Simulation summary

Crystal, Symmetry, System, Functional, Density of states within about 0.2 eV of the Fermi level [states/eV per atom]
Hf₄Zr₃Ti, "Pmn2₁, orthorhombic", "(110) slab, 10.6 Å film", MVS, 1.167